An isolated sheet of NbTaCS₂ was studied in rev-vdW-DF2 (remark: doubtful: it includes the strain energy of another functional's geometry), where its alloy formation energy referenced to the corresponding Nb₂CS₂ and Ta₂CS₂ sheets equals -1.151 meV per atom.